Computed values

Within PBEsol, the band of the bend of OH bonded to Si (the highest in wavenumber of 6 such; one mode per cell) at the reacting site before the step Si-O-H* + HfCl4 → Si-O-HfCl3* + HCl (earlier: SiCl4 binds at O-H and loses Cl as HCl, then H2O replaces the grafted group's Cl with OH, releasing HCl (three times)) on OH-terminated α-cristobalite SiO₂(101) with 4.9 single Si-OH groups per nm² (cell area 1.6 nm²) (remark: such values missed their lab check in r2SCAN+rVV10) is found to have a harm. freq. of 1309 1/cm.